{"compound": "the reaction AlH(CH3)2* → AlH(CH3)* + CH3* on Al/Ni-terminated NiAl(110) precovered with 7.5 Cl per nm²", "system": "0.94 nm² cell", "method": "harmonic transition-state theory on r2SCAN+rVV10//rev-vdW-DF2", "remark": "the same calculation in rev-vdW-DF2 missed its lab check on clean surfaces' barriers; the layer rearranges into a higher form than its reference, and a lower one may exist", "log10 of the forward rate constant in s⁻¹ at 200 °C": 8.3, "log10 of the forward rate constant in s⁻¹ at 300 °C": 9.0, "log10 of the forward rate constant in s⁻¹ at 400 °C": 9.5}
{"compound": "reaction AlH(Cp)* → AlH* + (Cp)* on Al-terminated Ni2Al3(10-11)", "method": "harmonic transition-state theory on RPBE//rev-vdW-DF2", "log10 of the forward rate constant in s⁻¹ at 200 °C": 9.1, "log10 of the forward rate constant in s⁻¹ at 300 °C": 9.7, "log10 of the forward rate constant in s⁻¹ at 400 °C": 10.2, "log10 of the reverse reaction rate per site in s⁻¹ at unit coverages and 300 °C": 4.1}
{"compound": "HI* + O* → OH* + I* on an Si/Ti-terminated Ti5Si3(0001) slab", "method": "harmonic transition-state theory on rev-vdW-DF2", "remark": "this method missed its lab check on barriers; the program warned about an electronic state; an adsorbed atom has sunk below the surface; the barrier may be far too high, as the path may not begin at the reactant's lowest pose", "log10 of the forward rate constant in s⁻¹ at 200 °C, per site at unit coverages": 5.3, "log10 of the forward rate constant in s⁻¹ at 300 °C, per site at unit coverages": 6.6, "log10 of the forward rate constant in s⁻¹ at 400 °C, per site at unit coverages": 7.6}
{"compound": "the reaction Si2H6* → SiH3SiH2* + H* on Co/Si-terminated CoSi(100) precovered with 3.2 Me-amd per nm²", "system": "1.56 nm² cell, Me-amd: N,N'-dimethylacetamidinate", "method": "harmonic transition-state theory on r2SCAN+rVV10//rev-vdW-DF2", "remark": "the same calculation in rev-vdW-DF2 missed its lab check on clean surfaces' barriers; it may split as it lands; the layer has a lower arrangement that the search missed; the slab's lower magnetic state isn't used", "log10 of the forward rate constant in s⁻¹ at 200 °C": 12.4, "log10 of the forward rate constant in s⁻¹ at 300 °C": 12.5, "log10 of the forward rate constant in s⁻¹ at 400 °C": 12.7}
{"compound": "reaction of adsorbed CoCl2 with adsorbed hydrogen to form adsorbed CoCl and adsorbed HCl on Al/Co-terminated CoAl(110) carrying 6.6 preadsorbed H atoms per nm²", "system": "0.91 nm² cell", "method": "harmonic transition-state theory on RPBE//rev-vdW-DF2", "remark": "only an estimate, as no saddle converged", "log10 of the forward rate constant in s⁻¹ at 200 °C, per site at unit coverages": 2.9, "log10 of the forward rate constant in s⁻¹ at 300 °C, per site at unit coverages": 4.8, "log10 of the forward rate constant in s⁻¹ at 400 °C, per site at unit coverages": 6.1, "log10 of the reverse reaction rate per site in s⁻¹ at unit coverages and 300 °C": 9.3}
{"compound": "reaction HCOOH* → CHOH* + O* on Ir(111) precovered with 1.9 hfac per nm²", "system": "1.61 nm² cell, hfac: hexafluoroacetylacetonate", "method": "harmonic transition-state theory on optB88-vdW//rev-vdW-DF2", "remark": "the same calculation in rev-vdW-DF2 missed its lab check on clean surfaces' barriers", "log10 of the forward rate constant in s⁻¹ at 200 °C": 1.3, "log10 of the forward rate constant in s⁻¹ at 300 °C": 3.1, "log10 of the forward rate constant in s⁻¹ at 400 °C": 4.3, "log10 of the reverse reaction rate per site in s⁻¹ at unit coverages and 300 °C": 6.7}
{"compound": "elementary step CCHCHCC* → CHCHC* + C2* on the Al-terminated D0₂₃-ZrAl3(110) slab", "method": "harmonic transition-state theory on RPBE//rev-vdW-DF2", "log10 of the forward rate constant in s⁻¹ at 200 °C": -3.7, "log10 of the forward rate constant in s⁻¹ at 300 °C": -0.9, "log10 of the forward rate constant in s⁻¹ at 400 °C": 1.1, "log10 of the reverse reaction rate per site in s⁻¹ at unit coverages and 300 °C": 2.9}
{"compound": "reaction Hhfac* → hfac* + H* on Al/Cu-terminated θ-CuAl2(101)", "system": "Hhfac: hexafluoroacetylacetone (enol), hfac: hexafluoroacetylacetonate", "method": "harmonic transition-state theory on optB88-vdW//rev-vdW-DF2", "remark": "the same calculation in rev-vdW-DF2 missed its lab check on barriers; the surface itself rearranges", "log10 of the forward rate constant in s⁻¹ at 200 °C": 6.9, "log10 of the forward rate constant in s⁻¹ at 300 °C": 7.9, "log10 of the forward rate constant in s⁻¹ at 400 °C": 8.6, "log10 of the reverse reaction rate per site in s⁻¹ at unit coverages and 300 °C": 1.7, "log₁₀ of the surface reaction probability per collision from the gas phase at 300 °C": 0.0}
{"compound": "the reaction cyclo[CH2CHCHCHCHCHCHCH]* + O* → cyclo[CCHCH2CHCHCHCHCH]* + OH* on Rh(100)", "method": "harmonic transition-state theory on r2SCAN+rVV10//rev-vdW-DF2", "remark": "the same calculation in rev-vdW-DF2 missed its lab check on barriers", "log10 of the forward rate constant in s⁻¹ at 200 °C, per site at unit coverages": 2.0, "log10 of the forward rate constant in s⁻¹ at 300 °C, per site at unit coverages": 3.8, "log10 of the forward rate constant in s⁻¹ at 400 °C, per site at unit coverages": 5.1, "log10 of the reverse reaction rate per site in s⁻¹ at unit coverages and 300 °C": 5.3}
{"compound": "dissociation of adsorbed MoF6 into adsorbed MoF5 and F on CO-precovered Mo(321) (7.2 CO per nm²)", "system": "1.11 nm² cell", "method": "harmonic transition-state theory on r2SCAN+rVV10//rev-vdW-DF2", "remark": "the same calculation in rev-vdW-DF2 missed its lab check on clean surfaces' barriers; the layer rearranges into a higher form than its reference, and a lower one may exist; an adsorbed state may be short-lived; may be too fast, as any rise to the separated fragments isn't counted", "log10 of the forward rate constant in s⁻¹ at 200 °C": 6.2, "log10 of the forward rate constant in s⁻¹ at 300 °C": 7.0, "log10 of the forward rate constant in s⁻¹ at 400 °C": 7.6}
{"compound": "surface reaction AlH(CH3)2* → AlH(CH3)* + CH3* on η2 CuAl(001) (Al/Cu termination, b < c < a setting)", "method": "harmonic transition-state theory on RPBE//rev-vdW-DF2", "remark": "no saddle was found on the path", "log10 of the forward rate constant in s⁻¹ at 200 °C": 13.0, "log10 of the forward rate constant in s⁻¹ at 300 °C": 13.1, "log10 of the forward rate constant in s⁻¹ at 400 °C": 13.1, "log10 of the reverse reaction rate per site in s⁻¹ at unit coverages and 300 °C": 8.2, "log₁₀ of the surface reaction probability per collision from the gas phase at 300 °C": 0.0}
{"compound": "the reaction (CH3)3CNH2* → CH3C(CH2)(CH3)NH2* + H* on Ru(0001) precovered with 2.9 PF3 per nm²", "system": "1.02 nm² cell", "method": "harmonic transition-state theory on RPBE//rev-vdW-DF2", "remark": "may be too fast, as any rise to the separated fragments isn't counted", "log10 of the forward rate constant in s⁻¹ at 200 °C": 2.1, "log10 of the forward rate constant in s⁻¹ at 300 °C": 3.8, "log10 of the forward rate constant in s⁻¹ at 400 °C": 5.1}
{"compound": "reaction HfI4* + Si* → HfI3* + SiI* on Si-terminated HfSi(210) (axes b < c < a)", "method": "harmonic transition-state theory on rev-vdW-DF2", "remark": "this method missed its lab check on barriers", "log10 of the forward rate constant in s⁻¹ at 200 °C, per site at unit coverages": 7.0, "log10 of the forward rate constant in s⁻¹ at 300 °C, per site at unit coverages": 7.9, "log10 of the forward rate constant in s⁻¹ at 400 °C, per site at unit coverages": 8.6, "log10 of the reverse reaction rate per site in s⁻¹ at unit coverages and 300 °C": 11.4}
{"compound": "reaction SiH3N(CH3)2* → N(CH3)2* + SiH3* on Ru/Si-terminated CsCl-type RuSi(110) precovered with 6.2 CO per nm²", "system": "0.97 nm² cell", "method": "harmonic transition-state theory on optB88-vdW//rev-vdW-DF2", "remark": "the same calculation in rev-vdW-DF2 missed its lab check on clean surfaces' barriers; the surface itself rearranges; an adsorbed state may be short-lived; no saddle was found on the path; may be too fast, as any rise to the separated fragments isn't counted", "log10 of the forward rate constant in s⁻¹ at 200 °C": 7.6, "log10 of the forward rate constant in s⁻¹ at 300 °C": 8.7, "log10 of the forward rate constant in s⁻¹ at 400 °C": 9.5}
{"compound": "reaction of adsorbed SiH4 with adsorbed I to form adsorbed SiH3 and adsorbed HI on the Si-terminated (110) facet of Mo5Si3", "method": "harmonic transition-state theory on rev-vdW-DF2", "remark": "this method missed its lab check on barriers; the barrier may be too low, as DFT didn't follow the whole path; a much lower path may exist", "log10 of the forward rate constant in s⁻¹ at 200 °C, per site at unit coverages": -10.5, "log10 of the forward rate constant in s⁻¹ at 300 °C, per site at unit coverages": -6.2, "log10 of the forward rate constant in s⁻¹ at 400 °C, per site at unit coverages": -3.2, "log10 of the reverse reaction rate per site in s⁻¹ at unit coverages and 300 °C": 4.5}
{"compound": "elementary step SiH3N(CH3)2* → N(CH3)2* + SiH3* on NiSi(111) (Ni/Si termination) precovered with 1.7 CH2CHCH2 per nm²", "system": "1.16 nm² cell", "method": "harmonic transition-state theory on rev-vdW-DF2", "remark": "this method missed its lab check on clean surfaces' barriers; an adsorbed state may be short-lived; may be too fast, as any rise to the separated fragments isn't counted", "log10 of the forward rate constant in s⁻¹ at 200 °C": 11.2, "log10 of the forward rate constant in s⁻¹ at 300 °C": 11.5, "log10 of the forward rate constant in s⁻¹ at 400 °C": 11.8}
{"compound": "reaction Ru(C6H6)(chd)* → Ru(chd)* + C6H6* on Al-terminated RuAl(100) precovered with 14.9 Al per nm²", "system": "1.61 nm² cell, chd: 1,3-cyclohexadiene", "method": "harmonic transition-state theory on optB88-vdW//rev-vdW-DF2", "remark": "the same calculation in rev-vdW-DF2 missed its lab check on clean surfaces' barriers; the barrier may be too high, as the path starts above the reactants' lowest state; the layer is metastable; DFT didn't follow the whole path; may be too fast, as any rise to the separated fragments isn't counted", "log10 of the forward rate constant in s⁻¹ at 200 °C": -4.1, "log10 of the forward rate constant in s⁻¹ at 300 °C": -1.4, "log10 of the forward rate constant in s⁻¹ at 400 °C": 0.5, "log₁₀ of the surface reaction probability per collision from the gas phase at 300 °C": -10.5}
{"compound": "reaction AlH3(N(CH3)3)* → AlH2(N(CH3)3)* + H* on Al-terminated γ-TiAl(110) precovered with 8.8 CH3 per nm²", "system": "1.37 nm² cell", "method": "harmonic transition-state theory on RPBE//rev-vdW-DF2", "remark": "the surface itself rearranges; the layer rearranges into a lower form than its reference; it may split as it lands; counts from the reactant's rearranged layer; the search may have missed a lower arrangement of the layer; may include a further rebuilding of the surface; the layer is metastable; may be too fast, as any rise to the separated fragments isn't counted", "log10 of the forward rate constant in s⁻¹ at 200 °C": 3.7, "log10 of the forward rate constant in s⁻¹ at 300 °C": 5.4, "log10 of the forward rate constant in s⁻¹ at 400 °C": 6.6}
{"compound": "surface Al(C2H5)3 splitting into Al(C2H5)2 and C2H5, all adsorbed, on Al/Sc-terminated Al3Sc(111) precovered with 6.9 Cl per nm²", "system": "1.16 nm² cell", "method": "harmonic transition-state theory on optB88-vdW//rev-vdW-DF2", "remark": "the same calculation in rev-vdW-DF2 missed its lab check on clean surfaces' barriers; the layer rearranges into a higher form than its reference, and a lower one may exist; may be too fast, as any rise to the separated fragments isn't counted", "log10 of the forward rate constant in s⁻¹ at 200 °C": 5.0, "log10 of the forward rate constant in s⁻¹ at 300 °C": 6.0, "log10 of the forward rate constant in s⁻¹ at 400 °C": 6.6}
{"compound": "PFO* dissociation to PF* + O* at the (111) surface of platinum", "method": "harmonic transition-state theory on rev-vdW-DF2", "remark": "this method missed its lab check on barriers", "log10 of the forward rate constant in s⁻¹ at 200 °C": -7.1, "log10 of the forward rate constant in s⁻¹ at 300 °C": -3.7, "log10 of the forward rate constant in s⁻¹ at 400 °C": -1.2, "log10 of the reverse reaction rate per site in s⁻¹ at unit coverages and 300 °C": 2.5}
{"compound": "reaction CN* → C* + N* on Sc/Si-terminated ScSi(010) (axes c < a < b)", "method": "harmonic transition-state theory on RPBE//rev-vdW-DF2", "log10 of the forward rate constant in s⁻¹ at 200 °C": -11.3, "log10 of the forward rate constant in s⁻¹ at 300 °C": -7.2, "log10 of the forward rate constant in s⁻¹ at 400 °C": -4.3}
{"compound": "bond-breaking step that turns adsorbed CH3CH2CH2 into adsorbed CH3CHCH2 plus hydrogen adatom on Hf/N-terminated HfN(100)", "method": "harmonic transition-state theory on optB88-vdW//rev-vdW-DF2", "remark": "the same calculation in rev-vdW-DF2 missed its lab check on barriers", "log10 of the forward rate constant in s⁻¹ at 200 °C": 3.9, "log10 of the forward rate constant in s⁻¹ at 300 °C": 5.5, "log10 of the forward rate constant in s⁻¹ at 400 °C": 6.7, "log10 of the reverse reaction rate per site in s⁻¹ at unit coverages and 300 °C": 6.0}
{"compound": "SiH3Cl* → SiH2Cl* + H* on the Si-terminated TaSi2(10-12) surface with 3.9 N(CH3)2/nm² preadsorbed", "system": "1.53 nm² cell", "method": "harmonic transition-state theory on r2SCAN+rVV10//rev-vdW-DF2", "remark": "the same calculation in rev-vdW-DF2 missed its lab check on clean surfaces' barriers; a pose with a barely broken bond is lower; an adsorbed state may be short-lived; the saddle has no imaginary mode on a rigid slab; the layer rearranges into a higher form than its reference, and a lower one may exist", "log10 of the forward rate constant in s⁻¹ at 200 °C": 9.7, "log10 of the forward rate constant in s⁻¹ at 300 °C": 9.9, "log10 of the forward rate constant in s⁻¹ at 400 °C": 10.0}
{"compound": "reaction Ti(CH3CH(CH3)O)2* → TiO(CH3CH(CH3)O)* + CH3CHCH3* on N/Ti-terminated TiN(100)", "method": "harmonic transition-state theory on RPBE//rev-vdW-DF2", "remark": "the barrier may be too low, as DFT didn't follow the whole path", "log10 of the forward rate constant in s⁻¹ at 200 °C": 0.9, "log10 of the forward rate constant in s⁻¹ at 300 °C": 3.1, "log10 of the forward rate constant in s⁻¹ at 400 °C": 4.7, "log10 of the reverse reaction rate per site in s⁻¹ at unit coverages and 300 °C": 0.1}
{"compound": "the reaction TiCpCl3* + Si* → TiCpCl2* + SiCl* on Si-terminated C54-TiSi2(111) precovered with 8.8 Si per nm²", "system": "1.82 nm² cell", "method": "harmonic transition-state theory on rev-vdW-DF2", "remark": "this method missed its lab check on clean surfaces' barriers; the saddle has no imaginary mode on a rigid slab; the surface itself rearranges; the search may have missed a lower arrangement of the layer; may be too fast, as any rise to the separated fragments isn't counted", "log10 of the forward rate constant in s⁻¹ at 200 °C, per site at unit coverages": 0.3, "log10 of the forward rate constant in s⁻¹ at 300 °C, per site at unit coverages": 2.2, "log10 of the forward rate constant in s⁻¹ at 400 °C, per site at unit coverages": 3.6}
{"compound": "the reaction SiFN(CH3)2* → N(CH3)2* + SiF* on Mo/Si-terminated tetragonal MoSi2(110)", "method": "harmonic transition-state theory on RPBE//rev-vdW-DF2", "log10 of the forward rate constant in s⁻¹ at 200 °C": 4.3, "log10 of the forward rate constant in s⁻¹ at 300 °C": 6.0, "log10 of the forward rate constant in s⁻¹ at 400 °C": 7.1, "log10 of the reverse reaction rate per site in s⁻¹ at unit coverages and 300 °C": 6.5}
{"compound": "reaction cyclo[C(CH3)(SiI3)CHCHCHCH]* → cyclo[C(CH3)(SiI2)CHCHCHCH]* + I* on Si-terminated ZrSi2(021) (axes c < a < b)", "method": "harmonic transition-state theory on r2SCAN+rVV10//rev-vdW-DF2", "remark": "the same calculation in rev-vdW-DF2 missed its lab check on barriers", "log10 of the forward rate constant in s⁻¹ at 200 °C": 8.8, "log10 of the forward rate constant in s⁻¹ at 300 °C": 9.5, "log10 of the forward rate constant in s⁻¹ at 400 °C": 9.9, "log10 of the reverse reaction rate per site in s⁻¹ at unit coverages and 300 °C": -3.5, "log₁₀ of the surface reaction probability per collision from the gas phase at 300 °C": 0.0}
{"compound": "iodine transfer from adsorbed SiI2N(C(CH3)(NCH3))(CH3) to the Co/Si-terminated CoSi2(110) surface leaving adsorbed SiIN(C(CH3)(NCH3))(CH3)", "method": "harmonic transition-state theory on r2SCAN+rVV10//rev-vdW-DF2", "remark": "the same calculation in rev-vdW-DF2 missed its lab check on barriers", "log10 of the forward rate constant in s⁻¹ at 200 °C": 10.9, "log10 of the forward rate constant in s⁻¹ at 300 °C": 11.1, "log10 of the forward rate constant in s⁻¹ at 400 °C": 11.3, "log10 of the reverse reaction rate per site in s⁻¹ at unit coverages and 300 °C": 8.2}
{"compound": "the reaction SiCl4* → SiCl3* + Cl* on Si-terminated MnP-type RhSi(011) (axes b < a < c) precovered with 12.6 Si per nm²", "system": "1.58 nm² cell", "method": "harmonic transition-state theory on RPBE//rev-vdW-DF2", "remark": "the search may have missed a lower arrangement of the layer; the saddle is mainly another motion than the bond's breaking; may be too fast, as any rise to the separated fragments isn't counted; the reactant is unbound in this method, so this means little", "log10 of the forward rate constant in s⁻¹ at 200 °C": 3.3, "log10 of the forward rate constant in s⁻¹ at 300 °C": 4.9, "log10 of the forward rate constant in s⁻¹ at 400 °C": 6.0}
{"compound": "NbI5* + H* → NbI4* + HI* on Si-terminated NbSi2(10-12) with a H precoverage of 9.8 per nm²", "system": "1.53 nm² cell", "method": "harmonic transition-state theory on rev-vdW-DF2", "remark": "this method missed its lab check on clean surfaces' barriers; the surface itself rearranges; the layer rearranges into a higher form than its reference, and a lower one may exist; the barrier may be too high, as the path starts above the reactants' lowest state; may be too fast, as any rise to the separated fragments isn't counted", "log10 of the forward rate constant in s⁻¹ at 200 °C, per site at unit coverages": -5.5, "log10 of the forward rate constant in s⁻¹ at 300 °C, per site at unit coverages": -2.1, "log10 of the forward rate constant in s⁻¹ at 400 °C, per site at unit coverages": 0.2}